Crystal & Symmetry & Method & Remark & Result \\
\hline
Al$_2$GaIn$_2$Sb$_5$ & R3m & PET-MAD-S 1.6 (machine-learned potential) & without LO-TO splitting & highest zone-center phonon frequency 317 cm⁻¹ \\
BeC2 & P42/mnm & BEEF-vdW & - & lowest optical phonon at the zone centre (negative if imaginary) -435.9 cm⁻¹ \\
Al$_7$AgLa$_2$ & P$\bar{4}$m2 & DFT-r2SCAN & - & lattice constant a 4.356 Å; lattice constant c 11.13 Å; density 4.517 g/cm³; mean distance to the nearest neighbour 2.744 Å \\
TiZrGe & P4/nmm & PBEsol+DMFT & - & largest lasting moment of a d shell in the paramagnet 0.229 μB; largest instantaneous moment of a d shell 1.646 μB; mass enhancement of the quasiparticles 1.155 \\
InB3As4 & P-4m2 & DFT (LDA) & - & lowest optical phonon at the zone centre (negative if imaginary) 49.82 cm⁻¹ \\
SnHf$_3$H & Pm$\bar{3}$m & r2SCAN+SOC & - & formation energy -0.35 eV per atom \\
Zn$_2$KRbP$_2$ & P$\bar{3}$m1 & revTPSS & - & formation energy -0.39 eV per atom \\
Nb$_2$Hf$_2$N$_3$ & I4/mmm & r2SCAN+rVV10 & - & density of states within about 0.2 eV of the Fermi level 0.412 states/eV per atom \\